First-principles data

According to rev-vdW-DF2, a nanosheet of Cr$_{2}$O$_{5}$ (chromium oxide) (No. 59) (1L) (remark: doubtful) has an ionization potential of 6.81 eV. At the WC level, the (10$\bar{1}$0) surface of wurtzite GaSb (No. 186) (t$_{film}$ = 3.7 Å) shows an ionization potential of 5.00 eV. Experiment gives GaSb (F-43m) an ionisation energy of 4.8 eV (photoemission threshold). According to r2SCAN+rVV10, the (010) surface of Ge$_{2}$Sb$_{2}$Te$_{5}$ (No. 8) (t$_{film}$ = 12.2 Å) has an ionization potential of 4.71 eV. According to GGA-PBE, the (11$\bar{2}$0) surface of Pb$_{3}$CdTe$_{4}$ (lead cadmium telluride) (No. 166) (t$_{film}$ = 4.5 Å) has an ionization potential of 4.48 eV.